First-principles data

Compound & Space group & Case & Functional & Remark & Result & measured \\
\hline
Mo$_4$S$_4$Se$_3$Te & Cm, no. 8 & neutral Te-on-Mo antisite (site 1 of 4), 24-atom cell & DFT-LDA & - & computed widest gap near the Fermi level 0.358 eV; computed gap between filled and empty levels 0.016 eV & - \\
Sn$_3$GeSi$_2$ & Cm, no. 8 & Pb atom occupying a Sn lattice site (site 2 of 6), 1 in 18 & r2SCANh+SOC & - & computed widest gap near the Fermi level 0.519 eV; computed gap between filled and empty levels 0.519 eV & - \\
orthorhombic LaTaO$_4$ & - & H atom occupying an O lattice site (site 3 of 4), 1 in 16 & HSE & - & computed widest gap near the Fermi level 4.210 eV; computed gap between filled and empty levels 0.000 eV & - \\
MgAl2O4 & I41/amd & W substituting for Mg, 1 in 4 & HSE & - & computed widest gap near the Fermi level 3.622 eV; computed gap between filled and empty levels 0.000 eV; net spin moment of the cell 4 μB; largest spin moment on one atom 2.799 μB & - \\
Zn3Al2Sn3N8 & P-4 & Ga substituting for Al (site 2 of 2), 1 in 4 & r²SCAN & - & computed widest gap near the Fermi level 0.863 eV; computed gap between filled and empty levels 0.863 eV & - \\
BaLa$_2$PdO$_5$ & P4/mbm, no. 127 & Se atom occupying an O lattice site (6-fold site), 1 in 20 & GGA-PBEsol & - & computed widest gap near the Fermi level 2.087 eV; computed gap between filled and empty levels 2.087 eV & - \\
Ta$_2$NbVO$_{10}$ & Amm2, no. 38 & neutral missing O atom (site 4 of 6), 28-atom cell & RS-DDH & - & computed widest gap near the Fermi level 3.151 eV; computed gap between filled and empty levels 3.151 eV; net spin moment of the cell 2 μB; largest spin moment on one atom 0.779 μB & - \\
Ga$_3$Al$_4$PAs$_6$ & Cm, no. 8 & Ge atom occupying a Ga lattice site (next to 2 As and 2 P), 1 in 6 & HSE & - & computed widest gap near the Fermi level 1.258 eV; computed gap between filled and empty levels 0.000 eV & - \\
Li$_4$CuCl$_5$ & R3m, no. 160 & - & SCAN & - & computed widest gap near the Fermi level 2.187 eV; computed gap between filled and empty levels 2.187 eV & - \\
Lu2MnSe4 & I41/amd & - & HSE & - & computed widest gap near the Fermi level 1.553 eV; computed gap between filled and empty levels 1.553 eV; largest spin moment on one atom 4.502 μB & - \\
KAgRuCl6 & P312 & neutral He interstitial, 27-atom cell & CAM-B3LYP & doubtful: the cells may be in different spin or electronic states, so their differences needn't come from the stated change & computed widest gap near the Fermi level 4.229 eV & - \\
wurtzite CdS & - & Sn atom occupying a Cd lattice site, 1 in 24 & DFT-LDA & - & computed widest gap near the Fermi level 0.491 eV; computed gap between filled and empty levels 0.491 eV & undoped CdS (P63mc): band gap = 2.4 eV (bulk) \\